The (010) surface plane of AuPd₅ (space group C2/m, #12) (16.6 Å film) was studied in r2SCAN+SOC (remark: doubtful: it includes the strain energy of another functional's geometry), where its surface energy σ equals 1.76 J m⁻².

Sc3Ir2Ga4 (space group C2/m) was studied in r2SCAN+SOC (remark: doubtful: it includes the strain energy of another functional's geometry), where its ΔH_f equals -0.87 eV/atom.

CuH₂K (space group I4̄2d, #122) was studied in r2SCAN meta-GGA, where its lattice parameter along the a axis equals 5.340 Å and its unit cell dimension c equals 7.479 Å.

A V(Bi)⁰ center in BiO₂Zr₂ (space group I4/mmm, #139) (25-atom cell) was studied in DFT (PBEsol), where its electronic DOS in a window of about ±0.4 eV centered on the Fermi energy equals 0.448 states/eV per atom.

The (110) surface of Mg3Zn2Sn (space group P4/mmm) (7.0 Å film) was studied in r2SCAN meta-GGA, where its nearest-neighbor distance averaged over all atoms equals 2.889 Å, its height difference between the highest and lowest nuclei in the film equals 5.017 Å and its minimum nearest-neighbour distance equals 2.758 Å.

Within PET-OMAD-S+D3(BJ) (machine-learned potential), a Te(Bi) center (site 1 of 2) in bismuth disulfide (space group C2/m, #12) (1 in 12) is found to have a ΔE_sub of 1.49 eV.

The (010) surface of Rb2HOBr (space group P21/m) (8.8 Å film) was studied in mTASK, where its ionization energy equals 4.71 eV.

Within vdW-DF3-opt1, melanothallite (Cl₂Cu₂O) is found to have an electronic DOS in a window of about ±0.4 eV centered on the Fermi energy of 0.696 states/eV per atom.

AlGaHf₁₀Zn₄ (space group Cmmm, #65) was studied in DFT (PBEsol) (remark: doubtful: it relaxed to a cell whose proportions differ from the given one's by over 8%), where its ΔH_f equals -0.23 eV/atom.

Within HSE06 hybrid DFT, the (101̄1) surface plane of Ni₃Si₄ (space group R3̄m, #166) (9.3 Å film) is found to have an electronic DOS in a window of about ±0.2 eV centered on the Fermi energy of 0.325 states/eV per atom.

An Al(Zn)⁰ center (next to 3 Al and 9 Zn) in Al₃Zn₄ (space group P6₃/m, #176) (28-atom cell) was studied in optB86b-vdW, where its electronic DOS in a window of about ±0.4 eV centered on the Fermi energy equals 0.360 states/eV per atom.

Within DFT (PBEsol), the (110) surface of Mg4Rh5Ge (space group P4/mmm) (6.5 Å film) is found to have an E_vac − E_F of 4.45 eV.

Within r2SCAN meta-GGA, Au3InSb2 (space group I4/mmm) is found to have a theoretical bandgap of 0.00 eV.

Within rMS-RPBEl, a V(As)⁰ center (site 1 of 6) in Al₃As₃InP (space group Pm, #6) (32-atom cell, from the pure elements) (remark: doubtful: it includes the strain energy of another functional's geometry) is found to have a defect formation enthalpy ΔH_f of 2.97 eV.

Within r2SCAN meta-GGA, CNbV (space group C2/m, #12) is found to have an electronic DOS in a window of about ±0.4 eV centered on the Fermi energy of 0.529 states/eV per atom.

Within HLE17, a Se(O) center in KNaO₂Zn (space group C2/c, #15) (25% Se) is found to have a theoretical largest energy gap near the Fermi level of 2.849 eV and a theoretical ε(lowest unoccupied) − ε(highest occupied) of 2.849 eV.

Ge3SiC4 (space group Pm) was studied in r2SCAN meta-GGA, where its lattice parameter along the a axis equals 4.643 Å, its b equals 2.869 Å and its unit cell dimension c equals 7.331 Å.

Within HSE06 hybrid DFT, a slab model of the (101) surface of cadmium oxide (about 10 Å thick) is found to have a theoretical bandgap of 2.11 eV.

Within DFT-LDA, InAlSb2 (space group R3m) is found to have a theoretical ε(lowest unoccupied) − ε(highest occupied) of 0.193 eV.

Cr₂NiO₆Ti (space group R3, #146) was studied in TM, where its largest on-site spin moment equals 2.802 μB.

Within PET-OMat-S (machine-learned potential), CdKRbSi (space group Amm2, #38) is found to have a ΔH_f of -0.01 eV/atom.

AlSiO3 (space group P-31m) was studied in SevenNet-l3i5 (machine-learned potential), where its C44 equals 42.56 GPa, its Poisson's ratio ν_H in the Hill approximation equals 0.254, its speed of sound (longitudinal, polycrystalline) equals 8.405 km s⁻¹, its polycrystalline shear wave velocity equals 4.827 km s⁻¹ and its Debye temperature from elastic constants equals 711.4 K.

A two-dimensional crystal of S₂Se₄Sn₂Zr (space group C2/m, #12) (2 layers) was studied in HSE06+D3, where its ionization energy equals 6.49 eV.

Within r2SCAN meta-GGA, a V(Si)⁰ center (next to 3 Ge and 1 Si) in Ge₅Si₄Sn₃ (space group Cm, #8) (36-atom cell, from the pure elements) (remark: doubtful) is found to have a defect formation enthalpy ΔH_f of 1.29 eV.